{"formula": "CaZn₂P₂(112̄0) surface", "sg": "P3̄m1", "case": "4.0 Å film", "xc": "HSE", "calculated smallest direct gap [eV]": 2.377}
{"formula": "NaCu₄S₃O", "sg": "P3m1", "xc": "WC", "remark": "doubtful: it includes the strain energy of another functional's geometry", "energy of formation [eV/atom]": -0.4}
{"formula": "MgZn₄SeTe₄(100) surface", "sg": "Imm2", "case": "8.7 Å film", "xc": "GGA-PBE", "mean distance to the nearest neighbour [Å]": 2.596, "distance between the film's outermost nuclei [Å]": 7.246, "shortest distance between two atoms [Å]": 2.436}
{"formula": "GeSi₂O₆", "sg": "C2", "case": "point defect B_Si, 25% B", "xc": "PBE+D3(BJ)", "net spin moment of the cell [μB]": 1, "largest spin moment on one atom [μB]": 0.160}
{"formula": "AuAl", "case": "film with its surfaces parallel to the (100) planes, about 13 Å thick", "xc": "GGA-PBEsol", "work function [eV]": 4.4}
{"formula": "211 MAX phase vanadium aluminium carbide(112̄0) surface", "case": "4.3 Å film", "xc": "SCAN", "work function [eV]": 4.2}
{"formula": "KAu4In6", "sg": "P-6m2", "case": "Cd substituting for In (4-fold site), 8.33% Cd", "xc": "r²SCAN", "lattice constant a [Å]": 8.208, "lattice constant c [Å]": 4.420, "mean distance from the doped site to its 4 nearest neighbours [Å]": 2.921, "change in volume per atom [%]": -0.334}
{"formula": "CoNi₂Si₆", "sg": "Immm", "case": "point defect Si_Ni⁰, 36-atom cell, from the pure elements", "xc": "GGA-PBEsol", "defect formation energy [eV]": 3.5}
{"formula": "kalsilite (KAlSiO₄)", "sg": "P6₃", "case": "point defect Alᵢ⁰, 42-atom cell, from the pure elements", "xc": "r²SCAN", "remark": "doubtful: it includes the strain energy of another functional's geometry", "defect formation energy [eV]": 3.3}
{"formula": "BaSrHfTiO₆", "sg": "Pmmm", "xc": "revPBE", "hole mass (harmonic mean over directions) [m_e]": 1.280}
{"formula": "LaOBiTe₂(110) surface", "sg": "P4/nmm", "case": "6.4 Å film", "xc": "MACE-MPA-0 (machine-learned potential)", "surface energy [J/m2]": 0.5}
{"formula": "scandium trichloride", "sg": "R3̄", "case": "2D sheet, 1 layer", "xc": "PET-OMat-S+D3(BJ) (machine-learned potential)", "energy of formation [eV/atom]": -2.4}
{"formula": "MoSi₄C₅", "sg": "P3m1", "xc": "GGA-PBEsol", "lattice constant a [Å]": 3.093, "lattice constant c [Å]": 13.10}
{"formula": "PdNi(101̄0) surface", "sg": "R3̄m", "case": "6.1 Å film", "xc": "LDA", "net moment [μB/atom]": 0.5}
{"formula": "Sn₂GeSi", "sg": "P3m1", "xc": "GGA-PBE", "elastic constant C33 [GPa]": 103.5, "elastic constant C44 [GPa]": 24.77, "Poisson's ratio (Hill average)": 0.253, "Vickers hardness (empirical estimate) [GPa]": 4.109}
{"formula": "As2S3", "sg": "C2/m", "case": "Si substituting for As (6-fold site), 1 in 12", "xc": "LDA", "remark": "doubtful: it includes the strain energy of another functional's geometry", "substitution energy [eV]": -0.8}
{"formula": "HfSnS₄", "sg": "C2/m", "case": "2D sheet, 2 layers", "xc": "vdW-DF-cx", "ionization energy [eV]": 6.4}
{"formula": "Ge₅Si₇", "sg": "Cm", "xc": "PBE+rVV10L", "calculated widest gap near the Fermi level [eV]": 0.476, "calculated gap between filled and empty levels [eV]": 0.476}
{"formula": "cadmium dichloride", "sg": "R3̄m", "case": "point defect Clᵢ⁰, 48-atom cell, Cd-rich", "xc": "MACE-MPA-0+D3(BJ) (machine-learned potential)", "defect formation energy [eV]": 2.9}
{"formula": "WMoGe2Si2", "sg": "P4mm", "case": "Mn substituting for W, 1 in 4", "xc": "AM05", "remark": "doubtful: it includes the strain energy of another functional's geometry", "substitution energy [eV]": 0.4}
{"formula": "ZrSnS₄", "sg": "P2/m", "case": "2D sheet, 1 layer", "xc": "HSE", "ionization energy [eV]": 7.2}
{"formula": "Sn₄S₇Se", "sg": "Cm", "case": "2D sheet, 2 layers", "xc": "PBE+D3", "remark": "doubtful", "ionization energy [eV]": 6.7}
{"formula": "Be", "sg": "P63/mmc", "xc": "GGA-PBEsol", "resistivity times mean free path, ρλ (along c) [10⁻¹⁶ Ω m²]": 24.44}
{"formula": "Mn", "sg": "Fm-3m", "xc": "WC", "remark": "doubtful", "density of states within about 0.4 eV of the Fermi level [states/eV per atom]": 1.516}
{"formula": "Pd₂GaSb(100) surface", "sg": "Pmn2₁", "case": "5.6 Å film", "xc": "GGA-PBEsol", "surface energy [J/m2]": 1.2}
{"formula": "zirconium titanate(001) surface", "sg": "P2/c", "case": "12.7 Å film", "xc": "GGA-PBEsol", "mean distance to the nearest neighbour [Å]": 1.936, "distance between the film's outermost nuclei [Å]": 11.19, "shortest distance between two atoms [Å]": 1.807}
{"formula": "HfTi3AlN3", "sg": "P-3m1", "case": "O substituting for N (site 1 of 4), 16.7% O", "xc": "LDA", "lattice constant a [Å]": 2.979, "lattice constant c [Å]": 23.72, "mean distance from the doped site to its 6 nearest neighbours [Å]": 2.206, "change in volume per atom [%]": -0.099}
{"formula": "Sb₂SeTe₂", "sg": "R3m", "case": "2D sheet, 1 layer", "xc": "PBE+D3(BJ)", "remark": "doubtful", "electron affinity [eV]": 4.6}
{"formula": "In₅As₄Sb(100) surface", "sg": "I4̄m2", "case": "6.6 Å film", "xc": "PBE+D3", "electron affinity [eV]": 4.4}
{"formula": "GaAlAsSb", "sg": "Pmm2", "case": "Ti substituting for Al, under -3% of biaxial strain in the (001) plane ({001} on the underlying tetragonal axes), 25% Ti", "xc": "mBJ", "net spin moment of the cell [μB]": 1, "largest spin moment on one atom [μB]": 0.752}
{"formula": "2H-cadmium diiodide", "case": "2D sheet, 1 layer", "xc": "GGA-PBE", "remark": "doubtful: it includes the strain energy of another functional's geometry", "energy of formation [eV/atom]": -0.7}
{"formula": "La₂NiPd₃Zn₃Ge₃", "sg": "P3m1", "xc": "PET-OMat-S (machine-learned potential)", "energy of formation [eV/atom]": -0.6}